DFT results

Within hybrid DFT (HSE06), wurtzite-type ZnS with calcium substituted on 33.3% of the cation sites (unstressed single-domain crystal, disorder represented by a single Zn$_{32}$Ca$_{16}$S$_{48}$ quasirandom cell) (remark: not checked against measurements) is found to have an e$_{33}$ of 1.09 C/m², an e$_{31}$ of -0.22 C/m², an e$_{15}$ of -0.18 C/m² and an e31,f piezoelectric coefficient of a substrate-clamped film of -0.97 C/m².
Within r2SCAN+rVV10, polar orthorhombic Hf$_{0.25}$Zr$_{0.75}$O$_2$ (space group 29) with cation-site Al at 12.5% and compensating O vacancies on 3.12% of the O sublattice (fully relaxed, one Zr$_{21}$Hf$_7$Al$_4$O$_{62}$ special quasirandom structure (SQS), single-domain, x_1 along the long axis and x_3 along P, with P referenced to fluorite) (remark: not checked against measurements; a more distorted form of the stress-free polar phase is lower; functionals disagree widely) is found to have an e$_{33}$ of -3.48 C/m².